First-principles data

DFT-LDA gives Al-doped, O-deficient Pca2_1 ZrO2 with Al on 6.25% of cation sites and O vacancies on 1.56% (charge-compensating) plus 3.12% (uncompensated) of the O sites (fully relaxed, single Zr30Al2O61 SQS) (remark: not checked against measurements) a mean strain-clamped static permittivity, electronic plus ionic of 26.3, a one third of the trace of the optical dielectric tensor of 6.12, a long-axis (a) static dielectric constant, strain-clamped of 21.4, an ε22(0), electronic plus ionic, at fixed strain of 27.3 and a polar-axis (c) static dielectric constant, strain-clamped of 30.3.

HSE06 on r²SCAN+rVV10 geometries predicts that a monolayer of GeSe isostructural with SnS (initialized with a polar distortion and relaxed) (remark: not checked against measurements) has an in-plane 2D electric polarization of 489 pC/m and a mean effective charge of a metal cation over its polar off-centre shift of 4.6 e.

HSE06 on r²SCAN geometries gives an In atom (neighbours O at 2.10, 2.12, 2.16, 2.23, 2.24 and 2.41 Å; nearest metal Zn at 2.95 Å; 4.71 Å from the defect) at an O vacancy (charge +1; the missing O was bonded to 1 Ga and 3 Zn; nearest metals Ga at 1.8 Å, Zn at 2.1 Å, Zn at 2.9 Å, Zn at 3.1 Å and Ga at 3.3 Å) in a-InGaZnO4 obtained at a quenching rate of 3 K ps⁻¹ (remark: not checked against measurements; a learned potential made the glass; it may ionize in a larger cell; this method's Ga and In couplings were 30 to 70% too small in two measured radicals; the isotropic part lacks core polarization; this form is never the stable one in HSE06) an isotropic hyperfine parameter a for In-115 of 50.3 MHz, a principal hyperfine parameter Aii of ¹¹⁵In (smallest in magnitude) of 49.3 MHz, a second-strongest principal hyperfine coupling to the indium-115 nucleus of 49.6 MHz and an A_max(¹¹⁵In) (hyperfine principal value of largest magnitude) of 52.2 MHz.

r2SCAN meta-GGA gives substitutional Be on the Hf site in monoclinic HfO2 (P21/c) (μ_tot(q = 0) = 0 μB, μ_tot(q = -1) = 1 μB, q = -1 in a metastable atomic configuration) (remark: it has rearranged away from the named sites; the same atoms are lower as another defect; one charge is never the lowest (negative U); one vibration describes it poorly; from an extrapolated curve; such values missed their lab check) a Huang–Rhys factor S for relaxation in charge state 0 from the geometry of charge state -1 of 26.

HSE06 ΔSCF on r²SCAN+rVV10 geometries predicts that (10-10)-oriented GaN whose outermost Ga atoms each carry one OH and whose outermost N atoms each carry one H (remark: its lab check passed, but had no case like this; its calibration, in a metal, may not carry over) has a bulk-like Ga 2p3/2 binding energy at about 6 Å depth (vacuum-level reference, calibrated using one measured line) of 1122.23 eV.

r²SCAN on PBEsol geometries predicts that the W vacancy at the 1/2⟨111⟩ screw dislocation line in cubic W (Im-3m) (slip vector 1/2⟨111⟩, line sense along ⟨111⟩, one defect per 8.2 Å of dislocation length) (remark: this method missed its lab check) has a dislocation binding energy Eb (Eb > 0 means attraction) of 1.02 eV.

r2SCAN meta-GGA gives a substitutional nitrogen impurity (N_O) in an amorphous oxide of In and Zn in the atomic ratio 2:1 (on O site, pre-defect bond distances 1.98 Å to Zn and 2.12/2.12/2.59 Å to In) (remark: a learned potential made the glass; not checked against measurements, and a related check on crystals missed; a single hole may be bound too weakly; one site in one model; in a larger cell the conduction band may take its electrons) a (0/1-) defect level below the bottom of the conduction band of 0.18 eV and a (0/1-) defect level above the top of the valence band of 0.71 eV.

harmonic transition-state theory on r²SCAN+rVV10//rev-vdW-DF2 gives the reaction AlH2I* → AlH2* + I* on Mo(110) (remark: the same calculation in rev-vdW-DF2 missed its lab check on barriers; a bond is so stretched that an adsorbate may be little more than its pieces) a log10(kf/s⁻¹) at 200 °C of 11.9, a log10(kf/s⁻¹) at 300 °C of 12.0 and a log10(kf/s⁻¹) at 400 °C of 12.0.

DD-RSH-CAM predicts that substitutional Sb on the Hf site in tetragonal HfSiO4 (I41/amd) has a shortest Sb–O separation, defect charge +1 of 2.04 angstrom, a Sb displacement from the ideal lattice site, charge state +1 of 0.00 angstrom, a shortest Sb–O separation, defect charge -1 of 2.23 angstrom and a Sb displacement from the ideal lattice site, charge state -1 of 0.00 angstrom.

transition-state theory on HSE06-D3(BJ)//r²SCAN+rVV10 gives the etch step (*Si)2(*SiBr)SiBr + Br2(g) → (*Si)2SiBr2 + *SiBr2 (Br2 breaking the Si-Si dimer bond) on Si(100)(2×1)-Br, one Br atop each dimer atom (1.18 nm² surface cell) (remark: r2SCAN+rVV10 missed its lab check on barriers; a lower path may exist) a log10 r (r in s⁻¹ per free site) from the gas phase at 1 Torr, 25 °C of -11.1, a log10 r (r in s⁻¹ per free site) from the gas phase at 1 Torr, 250 °C of -5.5, a log10 r (r in s⁻¹ per free site) from the gas phase at 1 Torr, 600 °C of -2.4, a log10(k/s⁻¹) from the adsorbed state at 25 °C of -5.0, a log10(k/s⁻¹) from the adsorbed state at 250 °C of 2.3 and a log10(k/s⁻¹) from the adsorbed state at 600 °C of 6.1.

r2SCAN meta-GGA gives Si solute at the fcc Rh Σ3 (111)[1-10] STGB (coherent twin) (1.33 solutes per nm² of boundary) (remark: this method missed its lab check) a segregation energy at the most favorable segregation site, referenced to the lowest-energy bulk Rh site (negative means segregation is favorable) of -0.07 eV.

LDA on r²SCAN+rVV10 geometries gives the 180° domain wall on the (10-10) plane in wurtzite Al0.500Mg0.250Hf0.250N (IDB* (zigzag) domain wall, one random supercell of 216 sites, no configurational averaging) (remark: not checked against measurements) an EDW of 156 mJ/m² and a mean barrier for uniform one-step translation of the domain wall without kinks or nuclei of 212 mJ/m².

transition-state theory on r²SCAN+rVV10 gives the etch step (*O)2SiF(OH) + HF(g) + NH3(g) → (*O)SiF2(OH) + *OH + NH3(g) (HF breaking the Si-O back bond, with NH3 as the proton's relay) on amorphous SiO2 slab with an areal density of 4.1 OH per nm² (reactant-state bonds at one Si centre: r(Si–F) = 1.59 Å, r(Si–O) = 1.59/1.61/1.63 Å, cell area = 1.45 nm²) (remark: this method missed its lab check on barriers; one patch of a glass that a learned potential made; one site of one small amorphous model; the products lie above the transition state; the reference surface relaxed to a lower form; the surface is metastable, as it has a lower form) a log10(k/s⁻¹) from the adsorbed state at 25 °C of 4.1, a log10(k/s⁻¹) from the adsorbed state at 250 °C of 7.6 and a log10(k/s⁻¹) from the adsorbed state at 600 °C of 9.5.

B3LYP-D4/C-PCM with no outer waters predicts that [Sn(C2H4NO2)(H2O)2]+ in aqueous media (distorted seesaw, singlet, ligand bound by 1 amine N and 1 carboxyl O; ligand, in any protonation state: glycinate) has a highest ν_harm of 3828 1/cm.

LAK on r²SCAN geometries gives a Ga atom (neighbours O at 1.93, 1.94, 2.00 and 2.05 Å; H at 1.65 Å; nearest metal Ga at 2.96 Å; 1.65 Å from the defect) at an O vacancy holding one H (charge +1; as H on metal; the missing O was bonded to 3 Ga; nearest metals Ga at 1.7 Å, Ga at 1.8 Å, Ga at 2.4 Å, Ga at 3.0 Å and Ga at 3.1 Å) in amorphous Ga2O3 (remark: such values missed their lab check; a learned potential made the glass; includes a lasting rearrangement of the glass) a ⁷¹Ga QCC (C_Q) of 27.7 MHz and a quadrupole asymmetry parameter η of 0.40.

r2SCAN meta-GGA gives layer-ordered wurtzite ZnO with Mg on 50% of cation sites, all in every second (0001) cation layer (Zn24Mg24O48 supercell, cell shape and volume relaxed to zero stress) (remark: the same calculation in r2SCAN+rVV10 missed its lab check) a basal-plane high-frequency permittivity ε∞,11, 3 ∥ c of 3.44 and a high-frequency relative permittivity ε∞ along c of 3.42.

r²SCAN+rVV10 gives Ir(110)-(1×2), with missing rows an εd (surface-layer Ir, EF = 0) of -2.12 eV.

ωB97M-V without VV10//ωB97X-D3(BJ) predicts that gaseous PbF (name: lead monofluoride) has a permanent electric dipole moment of 3.62 D.

r2SCAN meta-GGA gives a Ga atom (bonded to 4 O; 3.63 Å from the defect) at interstitial H (charge +1; as a hydroxyl; nearest metals Ga at 2.5 Å, Zn at 2.6 Å, Ga at 2.8 Å, Ga at 3.4 Å and Zn at 3.5 Å) in amorphous Ga-Zn mixed oxide with a molar Ga-to-Zn ratio of 5:1 (remark: not checked against measurements; a learned potential made the glass; includes a lasting rearrangement of the glass; without the cell's charged background, about 0.2 eV higher per unit of positive charge; with the core hole its sign may differ) an initial-state gallium 1s core-electron binding energy minus its mean value in the film without defects of -0.09 eV and an initial-state Ga 1s core-level binding energy shift relative to the same atom in the defect-free structure of -0.01 eV.

HSE06 hybrid DFT gives Cl on O's site in amorphous In-Ga-Zn oxide (In:Ga:Zn = 3:1:1) (at an O site originally bonded to Zn at 2.00 Å, Zn at 2.06 Å, In at 2.12 Å, In at 2.21 Å) (remark: a learned potential made the glass; not checked against measurements; one site in one model) an incorporation energy of ½Cl2 into the O vacancy (initial charge 0, final charge +1, Fermi energy at the CBM, negative if exothermic) of -2.31 eV and an incorporation energy of ½Cl2 into the O vacancy (initial charge +2, final charge +1, Fermi energy at the CBM, negative if exothermic) of -1.89 eV.

LAK on r²SCAN geometries predicts that heavily titanium-doped ZnO (P63mc, 6.25% of the zinc replaced, 2.6×10²¹ dopant atoms/cm³) (periodic dopants in charge state q = 0, undoped lattice parameters from r2SCAN, w/o SOC) (remark: not checked against measurements; the band is ill-defined, so it's taken as rigid; dopant states pin the Fermi level, so the carrier count is an estimate) has an EF − EC of 1.628 eV.

TASK on r²SCAN geometries predicts that heavily Al-doped 4H-SiC (P6_3mc) with 2.78% substitution on the C sublattice (1.3×10²¹ cm⁻³) (neutral dopants periodically arranged on quasi-cubic sites (4 Si neighbors, symmetry 3m), undoped lattice constants from r2SCAN, SOC omitted) (remark: not checked against measurements; another form is close in energy, and other methods may prefer it) has a ΔE_VBM (doped minus undoped, host cores aligned) of -0.170 eV, a Bloch character retained by the valence band edge of 78 %, an Al share of the VB edge of 0.5 %, a VB edge exchange splitting (minority spin minus majority spin) of 0.017 eV, a host-core-aligned shift of the conduction band minimum (CBM) with doping of 0.082 eV and a band-unfolding weight of the CBM state of 93 %.

harmonic transition-state theory on optB88-vdW//rev-vdW-DF2 predicts that the elementary reaction TiBr4* → TiBr3* + Br* on the Si-terminated (111) surface of C54-phase TiSi2 at a preadsorbed Cl coverage of 10.3 nm⁻² (surface cell area 1.36 nm²) (remark: the same calculation in rev-vdW-DF2 missed its lab check on clean surfaces' barriers; the surface itself rearranges; the layer rearranges into a lower form than its reference; it may split as it lands; the layer has a lower arrangement that the search missed; the saddle has no imaginary mode on a rigid slab; counts from the reactant's rearranged layer; the top may be too high, as its layer is in a higher form than the reactant's; may include a further rebuilding of the surface; may be too fast, as any rise to the separated fragments isn't counted) has a log10(kf/s⁻¹) at 200 °C of 1.4, a log10(kf/s⁻¹) at 300 °C of 3.2 and a log10(kf/s⁻¹) at 400 °C of 4.4.

r²SCAN+rVV10 predicts that a C atom (bonded to 3 H and C; one of 2 alike) of intact adsorbed ZnEt2 on clean α-Al2O3(0001) (coverage = 0.73/nm2) (remark: at best metastable, as a reacted form is lower) has a carbon–hydrogen bond length of 1.09 angstrom, a carbon–carbon bond length of 1.54 angstrom and a vertical distance above the highest heavy atom of the adsorbate-free surface of 3.0 angstrom.

harmonic transition-state theory on optB88-vdW//rev-vdW-DF2 predicts that the conversion of adsorbed SiH4 and adsorbed chlorine into adsorbed SiH3 and adsorbed HCl on Si/Ti-terminated Ti5Si3(0001) (remark: the same calculation in rev-vdW-DF2 missed its lab check on barriers; the program warned about an electronic state) has a log10 of the site-normalized forward rate constant in s⁻¹ at unit coverages, 200 °C of -18.7, a log10 of the site-normalized forward rate constant in s⁻¹ at unit coverages, 300 °C of -12.9, a log10 of the site-normalized forward rate constant in s⁻¹ at unit coverages, 400 °C of -8.8 and a 300 °C reverse rate constant per site at unit coverages, log10(k/s⁻¹) of 8.6.

optB88-vdW//rev-vdW-DF2 predicts that cleavage of chlorine from surface-bound AlClF2, with AlF2 and Cl both staying adsorbed, on Al3Ti(110) terminated by aluminum (remark: the same calculation in rev-vdW-DF2 missed its lab check) has a transition-state energy relative to the adsorbed reactant of 0.45 eV and a transition-state energy relative to the gas-phase reactant of -1.75 eV.

harmonic transition-state theory on optB88-vdW//rev-vdW-DF2 predicts that CC(O)CHCO* dissociation into OCCHCO* and C* on Ru(10-11) (remark: the same calculation in rev-vdW-DF2 missed its lab check on barriers) has a log10(kf/s⁻¹) at 200 °C of 5.7, a log10(kf/s⁻¹) at 300 °C of 7.2, a log10(kf/s⁻¹) at 400 °C of 8.3 and a 300 °C reverse rate constant per site at unit coverages, log10(k/s⁻¹) of -0.5.

B2GP-PLYP-D3(BJ)//ωB97X-D3(BJ) predicts that the gas-phase dissociative electron attachment e⁻ + SiMe(OH)3 → Si(OH)3⁻ + CH3 (remark: not checked against measurements) has a thermochemical threshold Eth(0 K) of 2.81 eV.

transition-state theory on r²SCAN+rVV10 predicts that the reaction Ru(dmbd)(CO)3 → Ru(dmbd)(CO)2* + CO* (Ru(dmbd)(CO)3 = tricarbonyl(2,3-dimethylbutadiene)ruthenium) at a full inhibitor layer of acetic acid (bound by AcOH → C2H3O2* + ½ H2; 5.6 per nm²) on bare TiN(100) slab (supercell area 1.78 nm², p_gas = 10 Pa) (remark: not checked against measurements; from a constrained structure, not a true saddle; its electronic state is in doubt; with estimated vibrations) has an Arrhenius parameter Ea for the rate constant from the adsorbed state at 250 °C of 3.25 eV, a lg(A/s⁻¹) for the forward reaction of the adsorbed reactant, T = 250 °C of 11.8 and a log10 of the forward rate constant from the adsorbed state (s⁻¹) at 250 °C of -19.5.

CCSD(T)//ωB97X-D3(BJ) gives the vapor-phase elimination of atomic F from SiHFBr2 to give SiHBr2 (remark: not checked against measurements) a bond dissociation energy at 0 K of 6.54 eV.

r²SCAN+rVV10 predicts that the reaction BuSH → SBu* + H* (by S-H scission; BuSH = butanethiol) on bare Cu(111) (0.88 nm² cell) (remark: not checked against measurements) has an adsorbed-product state energy with respect to the isolated reactants (with annealing of the surface) of -1.89 eV.

r2SCAN meta-GGA gives wurtzite GaN with Zn on 16.7% of the cation sites and Hf on 16.7% of the cation sites ((0001) film at -2% biaxial strain, one quasi-random Ga32Zn8Hf8N48 cell) (remark: not checked against measurements) a thickness-extensional coupling factor squared, k_t² of 2.1 %.